Calculated properties

otherwise clean Si0.5Ge0.5(001)-(2×1) coherently strained to Si (−2.0% strain), reaction BH* → B* + H* (decomposition of an adsorbed fragment; the group's H moves to a surface Ge atom that is bonded to its site) bridging neighbouring atoms of two dimers in one row (Si and Si), in-plane supercell area 2.36 nm² | RPBE//r²SCAN+rVV10 (remark: r2SCAN+rVV10 missed its lab check on barriers; one random arrangement of the alloy; the reference surface relaxed to a lower form; the surface rearranged as it relaxed) | forward activation energy 1.96 eV | Ea,rev 1.26 eV
SiO2 (amorphous, OH coverage 4.1 nm⁻²), reaction O-H* + InMe3 → O-InMe2* + CH4 (first ligand exchange), A_cell = 1.45 nm² | rev-vdW-DF2//r²SCAN+rVV10 (remark: r2SCAN+rVV10 missed its lab check on barriers; one patch of a glass that a learned potential made) | transition-state energy above the adsorbed reactants 0.13 eV | barrier height measured from the separated reactants -0.55 eV | backward activation energy from the adsorbed product complex 1.38 eV
β-Si3N4(0001) with surface densities of 6.0 NH2/nm² and 6.0 NH/nm², etch step (*N)SiF3 + HF(g) + NH3(g) → *NH + NH3(g) + SiF4(g) (HF breaking the last Si-N back bond, with NH3 as the proton's relay; once the site has reacted with 2 HF; the site also has a dative bond), 1.50 nm² slab cell | r²SCAN+rVV10 (remark: this method missed its lab check on barriers; the reference surface relaxed to a lower form) | ΔE‡ relative to the adsorbed state 0.83 eV | ETS − E_separated reactants -0.53 eV | backward barrier from the adsorbed product state 1.46 eV | highest overall barrier between any state and a later state, with the desorption step counted 1.41 eV
Si(110) with a single hydrogen atom chemisorbed on each first-layer silicon atom, etch step (*Si)(*SiH)SiCl2 + HCl(g) → (*Si)SiCl3 + *SiH2 (HCl breaking the Si-Si chain bond; once the site has reacted with 1 HCl), A_cell = 1.25 nm² | HSE06-D3(BJ)//r²SCAN+rVV10 with a ωB97M-V cluster correction (remark: r2SCAN+rVV10 missed its lab check on barriers) | intrinsic activation barrier (referenced to the adsorbed reactants) 1.88 eV | energy of the transition state with respect to the infinitely separated reactants 1.69 eV | Ea,rev 1.28 eV